Computed values

TiHf4NbC6 (P3m1), P substituting for C (site 1 of 6), 1 in 24 by MACE-MPA-0 (machine-learned potential) => substitution energy 1.06 eV
TiAgAl2 (P4/mmm), neutral Ti_{Ag}, 32-atom supercell, elemental reference states by HSE (remark: doubtful: it includes the strain energy of another functional's geometry) => defect formation energy 0.19 eV
Zr2Pt2TeS2Se5 (Pm) by HSE => density of states within about 0.4 eV of the Fermi level 0.064 states/eV per atom
Ag2CrGaO4 (C2/m) by GGA-PBEsol => largest spin moment on one atom 2.427 μB
Pt, (10-10) thin film, slab thickness of about 10 Å by DFT-LDA => work function 5.89 eV
AgAl5 (P3m1) by SCAN+rVV10 => density of states within about 0.4 eV of the Fermi level 0.356 states/eV per atom
SrCo2N2 (I4/mcm), neutral V_{Co}, 30-atom supercell, elemental reference states by r²SCAN => defect formation energy 0.88 eV
La2Pd4InAl3 (C222), neutral Pd vacancy (site 2 of 3), 30-atom cell by r²SCAN => density of states within about 0.4 eV of the Fermi level 0.584 states/eV per atom
ZrTi2Mo (P4/mmm), W_{Ti}, 1 out of 16 by AM05 => density of states within about 0.4 eV of the Fermi level 1.383 states/eV per atom
MgPtIn(100) surface (I4mm), thickness t = 5.2 Å by r²SCAN+SOC => work function 4.13 eV
Hf5Te4 (I4/m), Na_{Hf} (12-fold site), 1 out of 15 by GGA-PBEsol => density of states within about 0.4 eV of the Fermi level 0.546 states/eV per atom
Sb4Se3Te3(001) surface (Immm), thickness t = 10.8 Å by BLYP => calculated band gap 0.00 eV; vs lab value: bulk Sb2Se1.5Te1.5 (alloy): optical gap = 0.09 eV (optical properties)
Y2ZnAl3 (Fmmm), neutral V_{Zn}, 36-atom supercell, elemental reference states by AM05 (remark: doubtful: it includes the strain energy of another functional's geometry) => defect formation energy 1.96 eV
tetragonal YOCl(100) surface (P4/nmm), thickness t = 7.7 Å by HSE06@PBE => electron affinity 1.67 eV
Ta2Pd(110) surface (Fmmm), thickness t = 13.8 Å by optB88-vdW => density of states within about 0.2 eV of the Fermi level 0.828 states/eV per atom
K4H3F (Pm-3m), neutral V_{H}, 32-atom supercell, elemental reference states by GGA-PBEsol => defect formation energy 1.12 eV